* CsInI2 [C2/c]: PET-OMat-S (machine-learned potential) volume 55 Å³/atom
* CdPd₅As [P4/mmm]: r2SCAN meta-GGA volume 16 Å³/atom
* Sn₃SeTe₂ [Immm]: PET-OMat-S (machine-learned potential) volume 31 Å³/atom
* Nb5Sn [Cmmm]: r2SCAN meta-GGA volume 19 Å³/atom
* TiSe₂Br₂ [C2/m]: rVV10 volume 26 Å³/atom
* D019 yttrium trialuminide [P6₃/mmc]: r2SCAN meta-GGA volume 20 Å³/atom
* AlTe [R3m]: DFT-LDA volume 30 Å³/atom
* W₃SiGe₅ [C2]: SevenNet-0 (machine-learned potential) volume 15 Å³/atom